Computed values

LaMoO4 [C2/c, #15] by HSE (remark: without scattering by spins) → lattice thermal conductivity along the a axis at 300 K from the Boltzmann transport equation with HSE06 2.29 W/m·K, HSE06 phonon thermal conductivity in the b direction at 300 K from Boltzmann transport theory 1.96 W/m·K, phonon thermal conductivity along c at 300 K from Boltzmann transport calculations with the HSE06 hybrid functional 2.58 W/m·K, κ_L,avg (300 K, isotopically pure, BTE, HSE06) 2.30 W/m·K, κ_ph at 300 K along the most thermally conductive direction, from the BTE at the HSE06 level 2.65 W/m·K